1. ScRh<sub>3</sub> contact to GaN (10-10): r²SCAN specific interfacial energy 1.20 J m-2
2. Ru<sub>2</sub>Si contact to Si (001), with W segregated at the interface: r²SCAN specific interfacial energy 0.01 J m-2